According to r²SCAN, CaCo2Si2 in I4/mmm, no. 139 (no spin) has a cell volume per atom of 14.8 Å^3/atom. At the r²SCAN level, Ge3O16Ti3Zn4 in P1, no. 1 shows a cell volume per atom of 10.5 Å^3/atom. According to r²SCAN, Br3La8Ni26 in P2/m, no. 10 has a cell volume per atom of 17.5 Å^3/atom. According to HSEsol, O4ThZr in P2/c, no. 13 has a cell volume per atom of 13.2 Å^3/atom. At the r²SCAN level, CsThAu2Sb2 in P63/mmc shows a cell volume per atom of 31.7 Å^3/atom. According to r²SCAN+rVV10, ClF2Pr in R-3m, no. 166 has a cell volume per atom of 18.1 Å^3/atom. According to r²SCAN, Na2GaTeO4F3 in Imma has a cell volume per atom of 12.0 Å^3/atom. At the r²SCAN+U level, Ac2O5Zn2 in Pnma, no. 62 shows a cell volume per atom of 14.6 Å^3/atom. According to r²SCAN+rVV10, BaLa2O4 in Cmc2_1, no. 36 has a cell volume per atom of 17.8 Å^3/atom. According to r²SCAN, CuO6Sc3 in Ibca, no. 73 has a cell volume per atom of 11.5 Å^3/atom. At the PBEsol level, monoclinic LiO3V in C2/c, no. 15 shows a cell volume per atom of 11.6 Å^3/atom. At the r²SCAN level, Rh2W in Immm, no. 71 shows a cell volume per atom of 14.3 Å^3/atom.